Task: estimate the HSE06 result for a platinum substitutional in diamond cubic Si [Fd-3m] (charge +1, spin 1/2, about C3v symmetry, nucleus: Si with 4 Si at 2.35 to 2.37 Å, 7.79 Å from the atom with the most spin, mean of 3 alike).
Answer: ∫(ρ↑ − ρ↓) dV over the atom's Voronoi cell 0.016 electrons, s-projected spin magnetization within the atom's PAW sphere 0.001 electrons, spin-up minus spin-down p occupation in the atom's PAW sphere 0.006 electrons and d-orbital spin population in the atom's PAW sphere 0.001 electrons

Q: What does HSE06 give for a complex of boron on the silicon site and phosphorus on the silicon site in β-Si3N4 (charge -1, spin 1/2, about C1 symmetry, nucleus: Si with 4 N at 1.75 to 1.79 Å, 2.52 Å from the atom with the most spin) (remark: this charge is never the stable one)?
A: The ∫(ρ↑ − ρ↓) dV over the atom's Voronoi cell is 0.130 electrons, the s-projected spin magnetization within the atom's PAW sphere is 0.001 electrons, the spin-up minus spin-down p occupation in the atom's PAW sphere is 0.024 electrons and the d-orbital spin population in the atom's PAW sphere is 0.026 electrons.

Task: estimate the r²SCAN on HSE06 geometries result for a complex of a carbon-site vacancy and a silicon-site vacancy in 3C-SiC (3C polytype, charge -1, spin 1/2, about Cs symmetry, nucleus: Si with 4 C at 1.88 to 1.89 Å, 4.63 Å from the atom with the most spin, mean of 2 alike).
Answer: ∫(ρ↑ − ρ↓) dV over the atom's Voronoi cell 0.006 electrons

Task: estimate the PBEsol on HSE06 geometries result for a silicon-site vacancy in zircon-type HfSiO4 (charge -2, spin 1, about C2 symmetry, nucleus: Hf with 8 O at 2.05 to 2.27 Å, 2.05 Å from the atom with the most spin, mean of 2 alike) (remark: this charge is never the stable one).
Answer: ∫(ρ↑ − ρ↓) dV over the atom's Voronoi cell -0.001 electrons

Q: What does r²SCAN on HSE06 geometries give for a complex of carbon on the oxygen site and the fluorine interstitial in baddeleyite-type HfO2 (charge 0, spin 1/2, on the O site with 3 Hf at a mean 2.08 Å, about C1 symmetry, nucleus: C with 1 O at 1.44 Å and 3 Hf at 2.21 to 2.53 Å, part of the defect and with the most spin) (remark: a lower, rearranged state exists)?
A: The ∫(ρ↑ − ρ↓) dV over the atom's Voronoi cell is 0.678 electrons.

Q: What does DD-PBE0 on HSE06 geometries give for a complex of a germanium-site vacancy and a silicon-site vacancy in zincblende SiGe (an ordered alloy, charge -1, spin 1/2, about C1 symmetry, nucleus: Si with 3 Ge at 2.40 to 2.51 Å, 5.75 Å from the atom with the most spin) (remark: the ground state is unsure; sensitive to the k-mesh)?
A: The ∫(ρ↑ − ρ↓) dV over the atom's Voronoi cell is -0.023 electrons.

Q: What does HSE06 give for antisite gallium on the arsenic sublattice in zincblende GaAs (charge +1, spin 3/2, about Td symmetry, nucleus: Ga with 4 As at 2.45 to 2.47 Å, 6.21 Å from the atom with the most spin, mean of 12 alike) (remark: the ground state is unsure)?
A: The ∫(ρ↑ − ρ↓) dV over the atom's Voronoi cell is 0.019 electrons, the s-projected spin magnetization within the atom's PAW sphere is 0.002 electrons, the spin-up minus spin-down p occupation in the atom's PAW sphere is 0.014 electrons and the d-orbital spin population in the atom's PAW sphere is 0.004 electrons.

Task: estimate the HSE06 result for a complex of an oxygen-site vacancy and a silicon-site vacancy in α-quartz SiO2 [P3221] (charge +1, spin 1/2, about C1 symmetry, nucleus: Si with 4 O at 1.60 to 1.64 Å, 4.33 Å from the atom with the most spin) (remark: this charge is never the stable one).
Answer: ∫(ρ↑ − ρ↓) dV over the atom's Voronoi cell 0.000 electrons